Simulation summary

| Formula | Case | Method | Remark | Result |
|---|---|---|---|---|
| bare InAs(110) surface | C atom (in C2H6N; bonded to 3 H and N; one of 2 alike) of the adsorbed product of the step SiMe3(NMe2) → SiMe3* + NMe2*, adsorbed at an areal density of 0.64/nm² | r2SCAN+rVV10 | the product may have lower forms | minimum C–H bond length 1.09 Å; longest C–H bond length 1.10 Å; internuclear distance of the carbon-nitrogen bond 1.45 Å; height along the surface normal, measured from the adsorbate-free slab's topmost heavy atom 2.5 Å |
| bare RuAl(110) surface | C atom (bonded to 2 H and C, and to Ru of the surface) of intact adsorbed (2,4-dimethylpentadienyl)(ethylcyclopentadienyl)ruthenium, adsorbed at an areal density of 1.00/nm² | r2SCAN+rVV10 | partly dissociated, with a bond stretched by over 18% | minimum C–H bond length 1.08 Å; longest C–H bond length 1.09 Å; internuclear distance of the carbon-carbon bond 1.43 Å; adsorbate–surface C–Ru bond length 2.30 Å; height along the surface normal, measured from the adsorbate-free slab's topmost heavy atom 2.2 Å |
| Si(100)-(2×1) with every dimer capped by one OH and one H, the OH groups aligned on one side of the row | C atom (in CH2O; bonded to 2 H and O, and to Si of the surface) of reacted HCHO (inserted into a surface Si-Si bond), adsorbed at an areal density of 0.85/nm² | r2SCAN+rVV10 | the surface is metastable, as it has a lower form; other products may be lower | minimum C–H bond length 1.09 Å; longest C–H bond length 1.10 Å; internuclear distance of the carbon-oxygen bond 1.42 Å; adsorbate–surface C–Si bond length 1.92 Å; height along the surface normal, measured from the adsorbate-free slab's topmost heavy atom 0.0 Å |
| hydroxylated ($\bar{1}$11) surface of monoclinic ZrO$_{2}$ with 4.5 bridging OH groups per nm² | C atom (in C4H11N2Zr; bonded to 3 H and N; one of 3 alike) of the adsorbed product of the step O-Zr(NMe2)3* → O-Zr(NMe2)(NMeCH2)* + HNMe2 (earlier: Zr(NMe2)4 binds at O-H and loses NMe2 as HNMe2), adsorbed at an areal density of 0.75/nm² | r2SCAN+rVV10 | the product may have lower forms | minimum C–H bond length 1.09 Å; longest C–H bond length 1.10 Å; internuclear distance of the carbon-nitrogen bond 1.46 Å; height along the surface normal, measured from the adsorbate-free slab's topmost heavy atom 1.6 Å |